According to DFT-PBEsol, Ba2LaBiO6 (C2/m) has a bulk modulus K of 114 GPa.

According to PET-OMAD-S (machine-learned potential), TaNb6VC4 (P3m1) has a bulk modulus K of 195 GPa.